## SrNb(PO₄)₂ (No. 12)
r2SCAN results
B/G: 1.77
longitudinal sound velocity vL: 5.72 km s⁻¹
transverse sound velocity: 3.24 km s⁻¹
average speed of sound: 3.60 km s⁻¹
Debye temperature (ΘD): 449 K
theoretical minimum κL: 1.2 W/mK

## Au₄AlP₁₀ (No. 160)
r2SCAN results
formation energy per atom: -0.2 eV/atom